Computed values

We ran r2SCAN+U, with HSE06's ε∞ on LiFeO2 [Pna21] and found that its piezoelectric voltage coefficient g33 along the direction of its maximum is 112.3 mV m/N, its max. k_t² is 6.1 %, its largest squared coupling factor of the thickness-shear mode is 7.5 % and its maximum energy harvesting figure of merit e31,f²/ε is 5.9 GPa.

We ran r2SCAN, with HSE06's ε∞ on wurtzite MnO [P63mc] and found that its piezoelectric voltage coefficient g33 along the direction of its maximum is 158.6 mV m/N, its max. k_t² is 4.9 %, its largest squared coupling factor of the thickness-shear mode is 15.9 % and its maximum energy harvesting figure of merit e31,f²/ε is 13.4 GPa.